Simulation summary

- Si, Mo on a lattice site, charge -1, spin 1/2, about D2d symmetry, nucleus: Si with 4 Si at 2.35 to 2.36 Å, 7.71 Å from the atom with the most spin, mean of 4 alike: HSE06 hybrid DFT spin-up minus spin-down electron count in the atom's Voronoi cell 0.001 electrons